Computed values

r²SCAN gives a Ga atom (bonded to 5 O; 2.44 Å from the defect) at interstitial H (charge +1; as a hydroxyl; nearest metals Ga at 2.4 Å, Zn at 2.5 Å, Zn at 2.6 Å, In at 2.9 Å and Zn at 2.9 Å) in amorphous InGaZnO4 (cooled at 270 K/ps) (remark: such values missed their lab check; a learned potential made the glass; includes a lasting rearrangement of the glass) a ⁷¹Ga C_Q of 22.0 MHz and a ηQ of 0.04.